First-principles data

When the sublimation Ga2(C5H9O2)2(C4H9)4(s) → Ga2(C5H9O2)2(C4H9)4(g) (C5H9O2 has SMILES [O-]CC1CCCO1, C4H9 has SMILES [CH2-]C(C)C) (molecular crystal, space group P-1, 1 formula unit per primitive cell, hypothetical packing copied from the Al analogue) is calculated with rev-vdW-DF2 (remark: this method missed its lab check on differences between like compounds), the zero-point energy change on sublimation is -3.4 kJ mol⁻¹.
When the sublimation Ga2(C4H11OSi)2(CH2SiMe3)4(s) → Ga2(C4H11OSi)2(CH2SiMe3)4(g) (C4H11OSi has SMILES C[Si](C)(C)C[O-], CH2SiMe3 has SMILES C[Si](C)(C)[CH2-]) (molecular crystal, space group P-1, 2 formula units per primitive cell) is calculated with rev-vdW-DF2 (remark: this method missed its lab check on differences between like compounds), the zero-point energy change on sublimation is -4.6 kJ mol⁻¹.
When the sublimation Zn2(C17H32N3)2(Et)2(s) → Zn2(C17H32N3)2(Et)2(g) (C17H32N3 has SMILES CCN(CC)C(=NC1CCCCC1)[N-]C1CCCCC1) (molecular crystal, space group P-1) is calculated with rev-vdW-DF2 (remark: this method missed its lab check on differences between like compounds), the zero-point energy change on sublimation is -4.2 kJ mol⁻¹.